DFT results

Compound	Space group	Method	Result
HfZr2	P6/mmm, No. 191	PBEsol, quasi-harmonic to first order	PBEsol coefficient of linear thermal expansion (CLTE) at 300 K, averaged over the three axes 7.3 10⁻⁶/K; mean linear CTE (300–1000 K, PBEsol) 7.6 10⁻⁶/K; GGA-PBEsol mean Grüneisen coefficient at 300 K 1.24
SrOsSi3	I4mm, No. 107	PBEsol, quasi-harmonic to first order	PBEsol coefficient of linear thermal expansion (CLTE) at 300 K, averaged over the three axes 10.9 10⁻⁶/K; mean linear CTE (300–1000 K, PBEsol) 11.8 10⁻⁶/K; GGA-PBEsol mean Grüneisen coefficient at 300 K 1.63
BaSn(PO4)2	R-3	PBEsol, quasi-harmonic to first order	PBEsol coefficient of linear thermal expansion (CLTE) at 300 K, averaged over the three axes 17.3 10⁻⁶/K; mean linear CTE (300–1000 K, PBEsol) 18.4 10⁻⁶/K; GGA-PBEsol mean Grüneisen coefficient at 300 K 1.23; (∂P/∂T)_V at 300 K from PBEsol 2.65 MPa/K
PdAg4Zn4In	P4mm, No. 99	PBEsol, quasi-harmonic to first order	PBEsol coefficient of linear thermal expansion (CLTE) at 300 K, averaged over the three axes 21.8 10⁻⁶/K; GGA-PBEsol mean Grüneisen coefficient at 300 K 2.85; (∂P/∂T)_V at 300 K from PBEsol 7.36 MPa/K
LaNiSb	P63/mmc	PBEsol, quasi-harmonic to first order	PBEsol coefficient of linear thermal expansion (CLTE) at 300 K, averaged over the three axes 10.2 10⁻⁶/K; mean linear CTE (300–1000 K, PBEsol) 10.8 10⁻⁶/K; GGA-PBEsol mean Grüneisen coefficient at 300 K 1.49; (∂P/∂T)_V at 300 K from PBEsol 2.63 MPa/K
Ti3Mo2Si3N	P63/mcm	PBEsol, quasi-harmonic to first order	PBEsol coefficient of linear thermal expansion (CLTE) at 300 K, averaged over the three axes 6.8 10⁻⁶/K; mean linear CTE (300–1000 K, PBEsol) 7.7 10⁻⁶/K; GGA-PBEsol mean Grüneisen coefficient at 300 K 1.58; (∂P/∂T)_V at 300 K from PBEsol 4.19 MPa/K
Mo3ZnGa2B3	Cmcm, No. 63	PBEsol, quasi-harmonic to first order	PBEsol coefficient of linear thermal expansion (CLTE) at 300 K, averaged over the three axes 8.5 10⁻⁶/K; mean linear CTE (300–1000 K, PBEsol) 9.5 10⁻⁶/K; GGA-PBEsol mean Grüneisen coefficient at 300 K 1.83; (∂P/∂T)_V at 300 K from PBEsol 5.38 MPa/K
RuP3	Im-3, No. 204	PBEsol, quasi-harmonic to first order	PBEsol coefficient of linear thermal expansion (CLTE) at 300 K, averaged over the three axes 3.6 10⁻⁶/K; mean linear CTE (300–1000 K, PBEsol) 4.6 10⁻⁶/K; GGA-PBEsol mean Grüneisen coefficient at 300 K 0.78; (∂P/∂T)_V at 300 K from PBEsol 1.78 MPa/K